Compound  System  Method  Result
baddeleyite-type hafnium dioxide  (Zr_Hf–Si_Hf) defect complex, charge -1, spin 1/2, about C1 symmetry, nucleus: O with 1 Si at 1.70 Å, 1 Hf at 2.12 Å and 1 Zr at 2.14 Å, 1.7 Å from the atom with the most spin  HSE06  isotropic hyperfine parameter a for ¹⁷O -31.7 MHz; electron–nuclear dipolar coupling constant T for ¹⁷O (A∥ = A_iso + 2T) -7.72 MHz; ¹⁷O NQCC 2.52 MHz; nuclear quadrupole coupling asymmetry η 0.84; site spin magnetisation (Voronoi-cell integration) 0.045 electrons; Ns↑ − Ns↓ in the atom's PAW sphere 0.004 electrons
corundum (aluminium oxide)  Os_Al, charge +3, spin 1, about C1 symmetry, nucleus: O with 1 Os at 1.94 Å and 3 Al at 1.94 to 2.15 Å, 1.94 Å from the atom with the most spin  PBEsol on HSE06 geometries  isotropic hyperfine parameter a for ¹⁷O -1.40 MHz; electron–nuclear dipolar coupling constant T for ¹⁷O (A∥ = A_iso + 2T) -5.27 MHz; ¹⁷O NQCC 3.21 MHz; site spin magnetisation (Voronoi-cell integration) 0.077 electrons